First-principles data

Cd3BeTe4 (P-43m), neutral Te vacancy by r2SCAN+rVV10 -> ΔM_tot per vacancy 0.00 Bohr magnetons
Ag3SeTaTe3 (Pmn2_1) by r2SCAN -> mean atomic volume 30.8 Å³/atom
IrPtSb2ScZr (R3m) by HSE06 -> calculated minimum direct band gap 1.92 eV, mass per unit volume 10.10 g/cc
GaMg4NbRh4 (Amm2) by r2SCAN -> shear modulus G 58 GPa, tensile modulus 147 GPa
AgCu2Se6Y3 (P31m) by r2SCAN -> ε_elec from r2SCAN 8.08
AgCo2O4 (Fd-3m) by r2SCAN -> net magnetization 0.14 μB per atom
CuNa2NdSi5Sr3Zn4 (R3m) by r2SCAN+rVV10 -> degree of elongation of the equilibrium particle shape 1, flatness of the crystal's equilibrium form 4.89, fraction of the Wulff shape covered by the predominant {hkl} family 72 %, Wulff-averaged surface energy 0.46 J/m2, ΔE_f (5 nm particle) -0.302 eV atom⁻¹, Wulff shape sphericity Ψ 0.62
C2GdKO6 (C2/c) by r2SCAN+U ΔSCF, scaled to measurement -> position of the lowest-energy 4f-5d absorption band of trivalent cerium 3.50 eV, Ce³⁺ 5d–4f emission energy 3.18 eV
Al4Zr3Ta3N12 (R-3m) by r2SCAN -> net magnetization 0.00 μB per atom
GdI4K (P2/m) by HSE06 -> heat of formation -1.58 eV atom⁻¹
CdHP2 (P2_1/c) by DD-r2SCANH with spin-orbit coupling -> DD-r²SCANH E_g(min. direct) − E_g(fundamental) 0.21 eV
AgNbO3 (silver niobate) (R3c), neutral O vacancy (VO), O-rich by r2SCAN -> E_f 4.38 eV